DFT results

ScCrV2O6 (P1) by r²SCAN+U -> effective electron mass at 20° to the c direction 23 m₀, electron effective mass at 13° from [110] 38 m₀
BaCoRuO6 (P312) by r²SCAN+U -> me* in the ab plane 1.4 m₀, electron effective mass along [001] 14 m₀
MnTa2O6 (P42/mnm) by r²SCAN+U -> me* in the ab plane 3.4 m₀, electron effective mass along [001] 0.99 m₀
RuMo2Se4 (P1) by r2SCAN -> electron effective mass at 8° from [01−1] 1.5 m₀, electron effective mass at 6° from [1−1−1] 5.9 m₀, electron effective mass at 24° from [110] 8.0 m₀
Ag2TiSnS4 (Pmn21) by r2SCAN -> electron effective mass along [001] 0.97 m₀, electron effective mass along a 1.0 m₀, b-axis electron effective mass 10 m₀
Li2CoGeS4 (Pc) by r2SCAN -> b-axis electron effective mass 1.3 m₀, effective electron mass at 2° to the c direction 4.2 m₀, electron effective mass m* along a direction tilted 2° from the reciprocal axis a* 25 m₀
NaAgMoBr6 (P-31c) by r²SCAN+U+rVV10 -> me* in the ab plane 1.7 m₀, electron effective mass along [001] 1.1 m₀
Rb2Zn3O4 (C2/c) by r2SCAN -> electron effective mass at 10° from [101] 0.30 m₀, me* perpendicular to that axis 0.32 m₀
BaLaAlO4 (P2_1/m) by r2SCAN -> electron effective mass along [001] 0.68 m₀, b-axis electron effective mass 1.2 m₀, electron effective mass perpendicular to the bc plane 9.9 m₀
potassium pyrotellurite (P2_1/c) by r2SCAN -> effective electron mass at 6° to the c direction 0.83 m₀, b-axis electron effective mass 1.5 m₀, electron effective mass m* along a direction tilted 6° from the reciprocal axis a* 4.2 m₀
LiAg2PaS4 (P2/m) by r2SCAN -> b-axis electron effective mass 3.1 m₀, [101]-direction electron mass 4.2 m₀, [10−1]-direction electron mass 33 m₀
(HCl)(Cl2) (P-1) by r²SCAN+rVV10 -> electron effective mass at 2° from [1−10] 0.30 m₀, electron effective mass at 20° from [110] 11 m₀, me* (12° from c*) 36 m₀
Cs2CaNb2O7 (I4/mmm) by r2SCAN -> me* in the ab plane 0.32 m₀
C16H15BrN2S2 (P-1) by r²SCAN+rVV10 -> electron effective mass at 6° from [111] 1.0 m₀, electron effective mass at 4° from [1−10] 12 m₀, electron effective mass at 25° from [11−1] 20 m₀
Na2Pb3Cl8 (C2/m) by r²SCAN+rVV10 -> b-axis electron effective mass 0.45 m₀, effective electron mass at 5° to the c direction 0.57 m₀, electron effective mass m* along a direction tilted 5° from the reciprocal axis a* 1.9 m₀
C34H28O16 (P-1) by r²SCAN+rVV10 -> electron effective mass along a 0.88 m₀
C14H10BrN3 (Cc) by r²SCAN+rVV10 -> electron effective mass at 28° from [101] 1.3 m₀, electron effective mass at 27° from [10−1] 5.4 m₀
PdAsO4·H2O (C2/c) by r2SCAN -> electron effective mass at 3° from [101] 1.8 m₀, b-axis electron effective mass 20 m₀, electron effective mass at 7° from [10−1] 33 m₀
C11H9NO2 (P-1) by r²SCAN+rVV10 -> electron effective mass at 29° from [1−11] 2.8 m₀, electron effective mass at 17° from the normal to the ac plane 5.1 m₀, electron effective mass at 11° from [10−1] 9.2 m₀
Sr4NiRe2O12 (R-3m) by r²SCAN+U -> me* in the ab plane 1.9 m₀, electron effective mass along [001] 4.0 m₀
manganese(II) chromate (Cmcm) by r²SCAN+U -> b-axis electron effective mass 0.68 m₀, electron effective mass along a 1.1 m₀, electron effective mass along [001] 1.5 m₀
orthorhombic Gd2TiO5 by r2SCAN -> b-axis electron effective mass 2.0 m₀, electron effective mass along a 7.0 m₀, electron effective mass along [001] 16 m₀
C26H20O4 (P-1) by r²SCAN+rVV10 -> electron effective mass at 20° from [110] 3.7 m₀, electron effective mass at 15° from [1−1−1] 6.9 m₀, electron effective mass at 23° from [1−11] 20 m₀
UGeMoO6 (P4_2nm) by r²SCAN+U -> me* in the ab plane 1.8 m₀, electron effective mass along [001] 5.7 m₀